First-principles data

Na3LiCl4 (Pm-3m) by PET-MAD-S 1.6+D3(BJ) (machine-learned potential) -> V/N 20.3 Å³/atom
Mg4AlSb (R-3m) by PBE+D3 (remark: doubtful) -> near-Fermi-level density of states (DOS, window half-width ≈ 0.4 eV) 0.210 states/eV per atom
BaMg2Bi2 (P-3m1, trigonal), point defect Te_Bi, 1 of 12 replaced by r²SCAN+rVV10 (remark: doubtful: it includes the strain energy of another functional's geometry) -> ΔE_sub -0.42 eV
ScVSi2 (Pmc21, orthorhombic), (010) slab, 5.0 Å thick by LDA -> vacuum work function 3.62 eV